DFT results

Compound & Symmetry & System & Method & Remark & Result \\
\hline
the gas-phase reaction Ta((CH3)3CN)(N(CH3)2)3 → Ta(CH3C(CH3)N)(N(CH3)2)3 + CH3 & - & - & optB88-vdW//PBE0-D3(BJ) & not checked against measurements & enthalpy change for the reaction at 298 K 279.8 kJ/mol \\
dried a-SiO2 slab with a free OH coverage of 1.4 nm⁻² and strained Si exposed at the surface & - & surface Si atom (bonded to 3 O, and to Br of the adsorbate; 1.5 Å below the adsorbate-free surface's top heavy atom) beside reacted HfBr4 (split into Br3Hf (on O and Si) and Br (on Si)), surface concentration Γ = 0.69 nm⁻² & HSE06 ΔSCF on r²SCAN+rVV10 geometries & its lab check passed, but had no case like this; one small patch, and a learned potential made the glass; the surface is metastable, as it has a lower form; other products may be lower & Si 2p3/2 BE (vs. E_vac of the adsorbate-free surface, one-point calibration to experiment) 109.55 eV; Si 2p3/2 chemical shift referenced to the substrate's own Si 2p3/2 line 0.70 eV \\
amorphous indium zinc oxide with an atomic In:Zn ratio of 1:3 & - & In atom (bonded to 6 O; 3.37 Å from the defect) at interstitial H (charge -1; as H on metal; nearest metals Zn at 1.6 Å, Zn at 1.9 Å, In at 2.9 Å, Zn at 3.0 Å and Zn at 3.0 Å) & r2SCAN & not checked against measurements; a learned potential made the glass; usually not the lowest form at this charge; without the cell's charged background, about 0.2 eV higher per unit of positive charge; with the core hole its sign may differ & In 1s BE shift (initial state only) vs. mean In BE of the defect-free film -0.06 eV; initial-state chemical shift of the In 1s XPS binding energy from the same atom's defect-free value 0.09 eV \\
WSi2 (tungsten silicide) & I4/mmm & self-supporting film (orientation (001), thickness 0.78 nm), 6-atomic-layer slab, both surfaces Si-terminated, unrelaxed spacing of 1.29 Å to the subsurface W layer, T = 300 K, transport along [010] & RPBE on rescaled r²SCAN geometries & not checked against measurements & ballistic conductance divided by width (G_b/W) 6.47 G₀/nm; ballistic Landauer conductance per cross-sectional area G/A 0.636 ×10¹⁵ S/m²; ratio of ballistic conductance per cross-sectional area to that of the bulk 4.86; electrical conductivity normalized to the bulk value for the same constant relaxation time 2.72 \\